Calculated properties

Pt4 S3 Se1 (space group P-4m2) was studied in HSE06+SOC, where its undoped Seebeck coefficient (600 K) equals -258 μV/K.